Q: What does r2SCAN meta-GGA give for MgCdBe2S4 (Pc)?
A: The bulk modulus is 76 GPa.